Simulation summary

| Formula | Space group | Case | Method | Remark | ΔE_sub [eV] |
|---|---|---|---|---|---|
| rhombohedral ScAl₅N₆ | #146 | carbon substitutional on nitrogen (site 4 of 4), 1 out of 12 | SevenNet-0 (machine-learned potential) | - | 3.38 |
| monoclinic Hf₄ZrN₅ | #12 | hydrogen substitutional on nitrogen (site 3 of 3), 1 out of 15 | r2SCAN meta-GGA | doubtful: it includes the strain energy of another functional's geometry | 3.41 |
| orthorhombic SnSi₃O₈ | #71 | silver substitutional on silicon (6-fold site), 1 out of 12 | MACE-MPA-0 (machine-learned potential) | - | 9.03 |
| hexagonal CaCdGeP₂ | #186 | aluminum substitutional on cadmium, 1 out of 6 | DFT (PBEsol) | - | -1.09 |